Calculated properties

1. HfCuKS3 (010) (Cmcm, no. 63): r2SCAN meta-GGA ionization potential 2.00 eV
2. Be2SiC2 (11-20) (P63cm, no. 185): r2SCAN meta-GGA ionization potential 5.01 eV
3. WSrO4 (110) (P21/c, no. 14): r²SCAN+rVV10 ionization potential 7.54 eV
4. MoB2O6 (011) (Pnma, no. 62): r2SCAN meta-GGA ionization potential 8.44 eV
5. chalcopyrite AlGaN2 (102): r²SCAN+rVV10 ionization potential 5.90 eV
6. Na2Sr4O10 (100) (P21/c, no. 14): r2SCAN meta-GGA ionization potential 3.09 eV
7. AcAsSe (Pnma), (001) surface: r2SCAN meta-GGA ionization potential 5.25 eV
8. AlLiC (0001) (R-3m, no. 166): r²SCAN+rVV10 ionization potential 2.45 eV
9. MgBi2O4 (110) (P42/mbc, no. 135): r2SCAN meta-GGA ionization potential 6.34 eV
10. Sc3BiS6 (111) (Ia-3, no. 206): r2SCAN meta-GGA ionization potential 5.81 eV
11. NiN2O6 (01-1) (P-1, no. 2): r²SCAN+U+rVV10 ionization potential 7.47 eV
12. SrBaGeSi3 (001) (Pnma, no. 62): r2SCAN meta-GGA ionization potential 3.33 eV
13. Rb2MgZn2Si2H10 (C2/m), (110) surface: r2SCAN meta-GGA ionization potential 4.54 eV
14. RuTeS (Pbca), (001) surface: r2SCAN meta-GGA ionization potential 4.59 eV
15. TeSeO4 (Pmc21), (100) surface: r2SCAN meta-GGA ionization potential 6.81 eV
16. Pb3LiSiSe4I3 (10-10) (P63, no. 173): r2SCAN meta-GGA ionization potential 5.93 eV
17. Zn4Sb2O9 (0001) (P-3c1, no. 165): r2SCAN meta-GGA ionization potential 6.59 eV
18. Ag3Al5S9 (Cc), (010) surface: r²SCAN+rVV10 ionization potential 5.99 eV
19. ThZrO4 (C2/c), (12-1) surface: r2SCAN meta-GGA ionization potential 6.40 eV
20. W2O3 (01-12) (R-3c, no. 167): r²SCAN+U ionization potential 4.20 eV
21. Ge2WN4 (0001) (P63/mmc, no. 194): r²SCAN+rVV10 ionization potential 5.21 eV
22. GaAs (Pnma), (100) surface: r²SCAN+rVV10 ionization potential 5.07 eV [expt.: GaAs (F-43m): ionisation energy 5.4 eV (single crystal, (100) face, 298 K, photoemission yield spectroscopy)]
23. ReCuO4 (110) (Pnma, no. 62): r²SCAN+U+rVV10 ionization potential 6.09 eV
24. Al2GaN3 (11-20) (P61, no. 169): r2SCAN meta-GGA ionization potential 5.80 eV
25. tetragonal YOF (101) (P4/nmm, no. 129): r2SCAN meta-GGA ionization potential 6.28 eV
26. FeO (11-1) (I4/mmm, no. 139): r²SCAN+U+rVV10 ionization potential 3.92 eV
27. La2AlN3 (C2/c), (010) surface: r2SCAN meta-GGA ionization potential 2.35 eV
28. BaCO3 (R3m), (11-20) surface: r²SCAN+rVV10 ionization potential 5.55 eV
29. La2O2Te (I4/mmm), (103) surface: r2SCAN meta-GGA ionization potential 3.63 eV
30. Hf2LiN3 (0001) (P-3m1, no. 164): r2SCAN meta-GGA ionization potential 3.42 eV
31. AlSi2C2N (11-20) (P3m1, no. 156): r2SCAN meta-GGA ionization potential 5.09 eV
32. Cu2Th3S7 (P63), (10-10) surface: r2SCAN meta-GGA ionization potential 5.08 eV